Simulation summary

r²SCAN+U predicts that Ca2 Co1 O6 W1 (R3, No. 146) has a principal component of the electric field gradient at the cobalt site of 9.81 ×10²¹ V/m², an asymmetry parameter of the electric field gradient at Co of 0.00, a Co quadrupolar coupling constant C$_Q$ (absolute value) of 99.6 MHz, a highest ν$_{NQR}$(Co) of 21.3 MHz, a principal component of the electric field gradient at the tungsten site of 3.44 ×10²¹ V/m² and an asymmetry parameter of the electric field gradient at W of 0.00.

r²SCAN predicts that BaMgGa$_2$Sn$_2$ (P$\bar{3}$m1) has a Re(ε) at 633 nm of -1.5 and an imaginary permittivity ε″ at 633 nm of 30.

r²SCAN+U gives CrW2O6 (P3) an electron effective mass in the ab plane of 6.3 m_e and an electron effective mass along c of 2.3 m_e.

HSE predicts that TiPdAuAl (F-43m) has a calculated band gap of 0.00 eV.

r²SCAN+rVV10 shifted to the HSE06 gap gives TlSeO2F (P21/m) a n(0) of 1.91, an electronic contribution to the dielectric constant of 3.63, a real part of the complex refractive index at 589 nm of 1.96, a long-wavelength Δn of 0.145, a birefringence at a wavelength of 589 nm of 0.161 and an Abbe value of 23.

r²SCAN+rVV10 predicts that CeS$_2$Cl$_2$ (C2/m) has a m$_h$* along [101] of 1.1 m_e.

r²SCAN+rVV10 predicts that the 151Eu Mössbauer parameters of EuGa$_2$Se$_2$S$_2$ (Cccm) has a Eu IS vs. EuF$_3$ of -13.4 mm/s, an e²qQ for Eu of 7.41 mm/s, a principal component of the electric field gradient at the europium site of 5.90 ×10²¹ V/m² and an asymmetry parameter of the electric field gradient at Eu of 0.10.

r²SCAN predicts that Ni$_6$GeB$_2$ (Immm) has a Ni 3d orbital occupancy per atom of 8.8, an occupied Ni 3d band center relative to the Fermi level of -2.32 eV, a Ge 4s orbital occupancy per atom of 1.4, an occupied Ge 4s band center relative to the Fermi level of -10.40 eV, a Ge 4p orbital occupancy per atom of 3.1 and an occupied Ge 4p band center relative to the Fermi level of -5.18 eV.

r²SCAN+SOC gives Cs$_2$Sn(PO$_4$)$_2$ (P$\bar{3}$) a hole-band spin splitting of 0.00 meV, a linear-in-k valence-band spin-splitting parameter of 0.00 eV Å, a SOC-induced conduction-band spin splitting of 0.00 meV and a spin-splitting parameter α of the conduction band of 0.00 eV Å.

r²SCAN+rVV10 predicts that BaAu$_3$Sb (Cmcm) has a distance between the nearest gold and antimony atoms of 2.63 Å, a nearest-neighbour Au–Au distance of 2.78 Å and a distance between the nearest barium and gold atoms of 3.47 Å.

HSE gives CaPuGe$_2$O$_7$ (C2) a calculated band gap of 3.42 eV.

r²SCAN predicts that CoRhTe4 (P21/c) has a Co spin moment magnitude (with SOC) of 1.59 Bohr magnetons, a Rh spin moment magnitude (with SOC) of 0.18 Bohr magnetons and a net μ$_{spin}$ (SOC) of 1.84 μB per formula unit.

r²SCAN gives Ra(HF$_2$)$_2$ (Fddd) a Bader partial charge averaged over Ra sites of 1.80 e, a Bader partial charge averaged over H sites of 0.74 e and a Bader partial charge averaged over F sites of -0.82 e.

r²SCAN gives Ti$_2$PdN (R3m) a R(450 nm) of 48 %, a R(550 nm) of 50 %, a R(633 nm) of 58 % and a R(650 nm) of 58 %.

r²SCAN gives Mo$_4$Rh$_3$Pt$_2$ (C2/m) an E$_{form}$ of -0.23 eV per atom.

r²SCAN+rVV10 gives Rb$_3$NaNp$_2$Se$_6$ (C2/m) an E$_{form}$ of -1.61 eV per atom.